DFT results

r2SCAN, initial state alone gives IrSiS (space group P2_1/c) (element: Si) a mean initial-state estimate of the Si 2p3/2 binding energy of 98.68 eV and a range of the initial-state estimates of Si 2p3/2 over the sites of 0.00 eV.